Calculated properties

* amorphous InGaZnO4 of low density (4.75 g/cm³), In atom (neighbours O at 2.05, 2.13 and 2.16 Å; nearest metal Zn at 3.02 Å; 2.11 Å from the defect) with the most spin in its sphere at an O vacancy (charge +1; the missing O was bonded to 2 In and 1 Zn; nearest metals In at 2.1 Å, Zn at 2.4 Å, Zn at 2.8 Å, Zn at 3.7 Å and Ga at 4.0 Å): HSE06 on r2SCAN geometries (remark: not checked against measurements; a learned potential made the glass; this method's Ga and In couplings were 30 to 70% too small in two measured radicals; the isotropic part lacks core polarization; this form is never the stable one in HSE06) ¹¹⁵In isotropic hyperfine coupling constant 7194 MHz, ¹¹⁵In hyperfine coupling tensor principal component (smallest in magnitude) 7093 MHz, ¹¹⁵In hyperfine coupling tensor principal component (intermediate in magnitude) 7093 MHz, largest-magnitude principal value of the ¹¹⁵In hyperfine tensor 7397 MHz